The (100) surface of LaRh2B2N [I4/mmm] (7.7 Å film) was studied in MS0 (remark: doubtful: it includes the strain energy of another functional's geometry), where its surface energy γ equals 2.01 J/m².
Within DFT (LDA), SnPbSi6C4Ge4 [Amm2] is found to have a DOS near EF (about ±0.4 eV) of 0.246 states/eV per atom.
Neutral sulfur on the tellurium site (S_Te) (site 2 of 3) in Zn6SSe2Te3 [Cm] (periodic cell with 24 atoms) was studied in hybrid DFT (HSE06), where its calculated maximum bandgap in the neighbourhood of the Fermi energy equals 1.468 eV and its calculated ε(lowest unoccupied) − ε(highest occupied) equals 1.468 eV.
Within hybrid DFT (HSE06), a titanium substitutional on tantalum (Ti_Ta) in MgTaNi2 [P4/mmm] (1/8 substitution) is found to have a DOS near EF (about ±0.4 eV) of 0.365 states/eV per atom.
Within DFT (PBEsol), ThNiAl [P-62m] is found to have an E_f of -0.60 eV/atom.
Within PET-OMat-S (machine-learned potential), the (11-20) surface of MnFe3Ni [R3m] (8.5 Å film) is found to have a surface energy γ of 2.49 J/m².
A nitrogen substitutional on oxygen (N_O) (site 2 of 5) in Y3WO7 [C2221] (1/28 substitution) was studied in hybrid DFT (HSE06), where its DOS near EF (about ±0.4 eV) equals 0.164 states/eV per atom.
Within rSCAN, Rb2Li2Zn2TeS3 [C2] (remark: doubtful: it includes the strain energy of another functional's geometry) is found to have a RbLiZnTe2–RbLiZnS2 mixing energy (I-4m2 endmembers as reference) of 25.33 meV/atom.
Within r²SCAN+rVV10, an aluminum substitutional on cobalt (Al_Co) (5-fold site) in YCo2Ge2 [Cmme] (1/12 substitution) is found to have a DOS near EF (about ±0.4 eV) of 0.594 states/eV per atom.
Within PBEsol+DMFT, τ-MnAl [P4/mmm] is found to have a maximum dynamically screened moment of a d shell in the paramagnetic state of 2.522 Bohr magnetons and a max. instantaneous d moment of 2.939 Bohr magnetons.
Within DFT (PBEsol), ordered PtI0.75Br2.25 [P1] is found to have a PtI3–PtBr3 mixing energy (C2/c endmembers as reference) of -8.855 meV/atom.
A (010) film of NiV2Se4 (thickness ~8 Å, S replacing the outermost Se atoms) was studied in DFT (r2SCAN) (remark: doubtful), where its calculated band gap equals 0.00 eV.
ZrTiFe2H2 [C2/m] was studied in DFT (PBEsol), where its bulk modulus B equals 184 GPa.
Within DFT (r2SCAN), a tin substitutional on vanadium (Sn_V) in A15 V3Ge [Pm-3n] (1/24 substitution) is found to have a length of lattice vector a of 4.768 Å, an average distance from the dopant site to its 14 nearest neighbors of 2.860 Å and a relative change in mean atomic volume of 2.025 %.
A tantalum substitutional on zinc (Ta_Zn) in ilmenite-type zinc metasilicate (1/8 substitution) was studied in DFT (LDA) (remark: doubtful: it includes the strain energy of another functional's geometry), where its ΔE_sub equals 3.18 eV.
Within DFT (r2SCAN), Hg2InSe(110) surface [C2/m] (thickness t = 3.9 Å) is found to have an ionization potential (IP) of 4.69 eV.
Fe2Co3Pt4 [C2/m] was studied in hybrid DFT (HSE06), where its DOS near EF (about ±0.4 eV) equals 0.327 states/eV per atom, its spin polarization near EF equals -33.26 % and its maximum spin magnetic moment on a single atom equals 3.616 Bohr magnetons.
LaPdGaN [P4/nmm] was studied in DFT (PBEsol), where its DOS near EF (about ±0.4 eV) equals 0.346 states/eV per atom.
Within DFT (r2SCAN), CdFeC2O6 [R-3] is found to have a length of lattice vector a of 4.824 Å and a unit cell dimension c of 15.70 Å.
Ta2O3 [R-3] was studied in DFT (PBEsol), where its volume equals 13.5 Å^3/atom.
Within DFT (PBEsol), the (110) surface of Ti2Pt2InBi [I-42d] (8.8 Å film) is found to have a surface energy γ of 1.59 J/m².
Within DFT (r2SCAN), CaMnIn4Se8 [R3m] is found to have a DOS near EF (about ±0.4 eV) of 0.117 states/eV per atom, a spin polarization near EF of 91.48 % and a maximum spin magnetic moment on a single atom of 4.491 Bohr magnetons.
A manganese substitutional on niobium (Mn_Nb) (site 2 of 2) in NbSe2 (niobium diselenide) [P63/mmc] (1/12 substitution) was studied in r²SCAN+rVV10 (remark: doubtful: it includes the strain energy of another functional's geometry), where its ΔE_sub equals 1.57 eV.
Neutral sulfur on the tellurium site (S_Te) (next to 2 Be) in Be2Hg2STe3 [Pmm2] (32 atoms per supercell, pure elements as reference) was studied in hybrid DFT (HSE06) (remark: doubtful: it includes the strain energy of another functional's geometry), where its ΔEf equals -0.35 eV.
The (110) surface of Mn2FePtNi2 [P4mm] (7.7 Å film) was studied in EV93, where its total magnetic moment per atom equals 2.10 μB per atom.
Within DFT (PBEsol), a fluorine substitutional on oxygen (F_O) (site 4 of 4) in GdInO3 (gadolinium indate) [P63cm] (1/18 substitution) is found to have a ΔE_sub of -0.38 eV.
A cadmium substitutional on copper (Cd_Cu) (site 4 of 5) in Pt3AgCu8 [Pmmm] (1/32 substitution) was studied in r²SCAN+SOC, where its DOS near EF (about ±0.4 eV) equals 0.406 states/eV per atom.
Within hybrid DFT (HSE06), Ca4Zn3In [I4/mmm] is found to have a calculated band gap of 0.00 eV.
MgGa2(0001) surface [P63/mmc] (thickness t = 3.4 Å) was studied in optB86b-vdW, where its work function Φ equals 4.30 eV.
A neutral vacancy on the tantalum sublattice (V_Ta) in Ta4AlSi [P4/mcc] (periodic cell with 24 atoms) was studied in DFT (r2SCAN), where its average outward breathing displacement of the defect's nearest neighbours equals -0.135 Å and its largest displacement of a host atom equals 0.209 Å.
Within DFT (PBEsol), LaNiSnSi [Cmcm] is found to have a DOS near EF (about ±0.2 eV) of 0.413 states/eV per atom.
Within r²SCAN+D3(BJ)-ATM, KNaTl2O2(010) surface [Cm] (thickness t = 3.5 Å) is found to have an ionization potential (IP) of 3.54 eV.